{"formula": "Cu2NiLa", "sg": "P-1", "case": "(001) face, slab thickness = 6.0 Å", "xc": "r2SCAN+rVV10", "calculated band gap [eV]": 0.00}
{"formula": "Pt3Co7", "sg": "C2/m", "case": "(100) face, slab thickness = 12.8 Å", "xc": "PBEsol", "calculated band gap [eV]": 0.00}